Calculated properties

aqueous cleavage of the Si-H bond of Si(SiH3)3-H (a cluster model of silicon) by water (helped by F⁻), plus 3 explicit H2O, etchant conc. 1 M, proceeding associatively
functional: ωB97M-V/SMD//B3LYP-D4
remark: this method missed its lab check
in vacuo electronic energy contribution to the free energy of activation at 25 °C: 16.7 kJ/mol
continuum solvation term of the activation Gibbs energy ΔG‡ at 25 °C: 62.6 kJ/mol
ZPE contribution to ΔG‡ at 25 °C: -2.4 kJ/mol
thermal enthalpy term ΔH‡_therm of the Gibbs energy of activation at 25 °C: 0.9 kJ/mol
-TΔS term in the Gibbs free energy barrier at 25 °C: 52.8 kJ/mol

water-induced Si–H bond rupture in Si(GeH3)2(OH)–H, a cluster model for SiGe, in aqueous solution, associative reaction in pure water with 3 more waters included explicitly
functional: ωB97M-V/SMD//B3LYP-D4
remark: this method missed its lab check
in vacuo electronic energy contribution to the free energy of activation at 25 °C: 83.1 kJ/mol
continuum solvation term of the activation Gibbs energy ΔG‡ at 25 °C: -17.0 kJ/mol
ZPE contribution to ΔG‡ at 25 °C: -8.4 kJ/mol
thermal enthalpy term ΔH‡_therm of the Gibbs energy of activation at 25 °C: -1.1 kJ/mol
-TΔS term in the Gibbs free energy barrier at 25 °C: 46.4 kJ/mol

aqueous Si-O bond rupture in the Si(NH2)3-OSiH3 cluster model of Si oxynitride with HF and H3O⁺ as co-reactants, with 3 extra water molecules treated explicitly, 1 mol L⁻¹ preassembled etchant, via an associative pathway
functional: ωB97M-V/SMD//B3LYP-D4
remark: this method missed its lab check; probably overstates the barrier, as another protonated group would leave first
in vacuo electronic energy contribution to the free energy of activation at 25 °C: 88.1 kJ/mol
continuum solvation term of the activation Gibbs energy ΔG‡ at 25 °C: 19.0 kJ/mol
ZPE contribution to ΔG‡ at 25 °C: -9.0 kJ/mol
thermal enthalpy term ΔH‡_therm of the Gibbs energy of activation at 25 °C: 0.4 kJ/mol
-TΔS term in the Gibbs free energy barrier at 25 °C: -0.6 kJ/mol

oxidative attack of peracetic acid on the Si–Sn bond of SiF3–SnH3 (a cluster mimicking SiGeSn) in aqueous medium, extra explicit H2O: 3, etchant: 1 mol/L, reaction type: multistep oxidation
functional: ωB97M-V/SMD//B3LYP-D4
remark: this method missed its lab check
in vacuo electronic energy contribution to the free energy of activation at 25 °C: 21.1 kJ/mol
continuum solvation term of the activation Gibbs energy ΔG‡ at 25 °C: -38.5 kJ/mol
ZPE contribution to ΔG‡ at 25 °C: 1.5 kJ/mol
thermal enthalpy term ΔH‡_therm of the Gibbs energy of activation at 25 °C: -1.6 kJ/mol
-TΔS term in the Gibbs free energy barrier at 25 °C: 58.6 kJ/mol

the aqueous cleavage of the Zn-O bond of Zn(OH)(H2O)2-OIn(OH)2(H2O) (a cluster model of an oxide of In, Ga, Zn or Sn, such as IGZO or ITO) by HF2⁻, 3 further explicit waters, etchant at 1 mol/L, a path on which the metal first binds the new group
functional: ωB97M-V/SMD//B3LYP-D4
remark: this method missed its lab check; the metal has fewer neighbors than in many solids, so may react far more easily than its film; the metal may hold too few waters; ωB97M-V's barriers on metals are below measured ones; forms with a further bridge, which can be much lower, were left out
in vacuo electronic energy contribution to the free energy of activation at 25 °C: 53.4 kJ/mol
continuum solvation term of the activation Gibbs energy ΔG‡ at 25 °C: -6.1 kJ/mol
ZPE contribution to ΔG‡ at 25 °C: -8.5 kJ/mol
thermal enthalpy term ΔH‡_therm of the Gibbs energy of activation at 25 °C: 1.3 kJ/mol
-TΔS term in the Gibbs free energy barrier at 25 °C: -3.6 kJ/mol

cleavage of the Si–N bond by H3PO4 in water for the Si(OH)3-NHCH3 cluster model of SiCN, plus 3 explicit H2O, etchant conc. 1 M, proceeding associatively
functional: ωB97M-V/SMD//B3LYP-D4
remark: this method missed its lab check; ωB97M-V's Si-N barriers are far below those from measured etch rates
in vacuo electronic energy contribution to the free energy of activation at 25 °C: 8.0 kJ/mol
continuum solvation term of the activation Gibbs energy ΔG‡ at 25 °C: 34.1 kJ/mol
ZPE contribution to ΔG‡ at 25 °C: -10.2 kJ/mol
thermal enthalpy term ΔH‡_therm of the Gibbs energy of activation at 25 °C: 1.4 kJ/mol
-TΔS term in the Gibbs free energy barrier at 25 °C: -3.9 kJ/mol

OH⁻-mediated cleavage of the Si-O bond of Si(CH3)3-OSi(CH3)3 in water, plus 3 explicit H2O, etchant conc. 1 M, proceeding associatively
functional: ωB97M-V/SMD//B3LYP-D4
remark: this method missed its lab check
in vacuo electronic energy contribution to the free energy of activation at 25 °C: -39.9 kJ/mol
continuum solvation term of the activation Gibbs energy ΔG‡ at 25 °C: 50.1 kJ/mol
ZPE contribution to ΔG‡ at 25 °C: 15.6 kJ/mol
thermal enthalpy term ΔH‡_therm of the Gibbs energy of activation at 25 °C: -1.7 kJ/mol
-TΔS term in the Gibbs free energy barrier at 25 °C: 58.5 kJ/mol

F⁻ attack on a SiF3-GeH3 cluster representing SiGe with Si–Ge bond rupture in aqueous medium, plus 3 explicit H2O, etchant conc. 1 M, proceeding associatively
functional: ωB97M-V/SMD//B3LYP-D4
remark: this method missed its lab check; ωB97M-V's barriers for Ge and SiGe are far above those from measured etch rates
in vacuo electronic energy contribution to the free energy of activation at 25 °C: 79.6 kJ/mol
continuum solvation term of the activation Gibbs energy ΔG‡ at 25 °C: -33.8 kJ/mol
ZPE contribution to ΔG‡ at 25 °C: -2.2 kJ/mol
thermal enthalpy term ΔH‡_therm of the Gibbs energy of activation at 25 °C: -6.0 kJ/mol
-TΔS term in the Gibbs free energy barrier at 25 °C: 13.8 kJ/mol

cleavage of the Ta–O bond by HF in water for the TaO(OH)2-OTaO(OH)2 cluster model of Ta2O5, 1 M etchant, 3 more waters treated explicitly, bond from the metal to the incoming group forms first
functional: ωB97M-V/SMD//B3LYP-D4
remark: this method missed its lab check; the metal has fewer neighbors than in many solids, so may react far more easily than its film; the metal may hold too few waters; ωB97M-V's barriers on metals are below measured ones; forms with a further bridge, which can be much lower, were left out
in vacuo electronic energy contribution to the free energy of activation at 25 °C: 75.1 kJ/mol
continuum solvation term of the activation Gibbs energy ΔG‡ at 25 °C: 15.2 kJ/mol
ZPE contribution to ΔG‡ at 25 °C: 3.7 kJ/mol
thermal enthalpy term ΔH‡_therm of the Gibbs energy of activation at 25 °C: -2.9 kJ/mol
-TΔS term in the Gibbs free energy barrier at 25 °C: 3.1 kJ/mol

HF2⁻-induced splitting of the Si–N bond of the water-solvated silicon nitride cluster Si(NH2)F2-NH2, plus 3 explicit H2O, etchant conc. 1 M, proceeding associatively
functional: ωB97M-V/SMD//B3LYP-D4
remark: this method missed its lab check; ωB97M-V's Si-N barriers are far below those from measured etch rates
in vacuo electronic energy contribution to the free energy of activation at 25 °C: -48.2 kJ/mol
continuum solvation term of the activation Gibbs energy ΔG‡ at 25 °C: 28.7 kJ/mol
ZPE contribution to ΔG‡ at 25 °C: 10.3 kJ/mol
thermal enthalpy term ΔH‡_therm of the Gibbs energy of activation at 25 °C: -0.1 kJ/mol
-TΔS term in the Gibbs free energy barrier at 25 °C: 49.0 kJ/mol

the aqueous oxidation of the Ge-H bond of Ge(SiH3)3-H (a cluster model of SiGe) by HO2⁻, 3 further explicit waters, etchant at 1 mol/L, one-step oxidation
functional: ωB97M-V/SMD//B3LYP-D4
remark: this method missed its lab check; probably too high, as this functional overestimates saddles with a long O-O bond; ωB97M-V's barriers for Ge and SiGe are far above those from measured etch rates
in vacuo electronic energy contribution to the free energy of activation at 25 °C: 37.8 kJ/mol
continuum solvation term of the activation Gibbs energy ΔG‡ at 25 °C: 46.4 kJ/mol
ZPE contribution to ΔG‡ at 25 °C: -5.3 kJ/mol
thermal enthalpy term ΔH‡_therm of the Gibbs energy of activation at 25 °C: 3.8 kJ/mol
-TΔS term in the Gibbs free energy barrier at 25 °C: 43.7 kJ/mol

aqueous cleavage of the Si-N bond of Si(NHSiH3)2(OH)-NHSiH3 (a cluster model of silicon nitride) by NH2OH (by its O), plus 3 explicit H2O, etchant conc. 1 M, proceeding associatively
functional: ωB97M-V/SMD//B3LYP-D4
remark: this method missed its lab check; ωB97M-V's Si-N barriers are far below those from measured etch rates
in vacuo electronic energy contribution to the free energy of activation at 25 °C: 16.1 kJ/mol
continuum solvation term of the activation Gibbs energy ΔG‡ at 25 °C: -10.9 kJ/mol
ZPE contribution to ΔG‡ at 25 °C: 3.3 kJ/mol
thermal enthalpy term ΔH‡_therm of the Gibbs energy of activation at 25 °C: -2.1 kJ/mol
-TΔS term in the Gibbs free energy barrier at 25 °C: 59.2 kJ/mol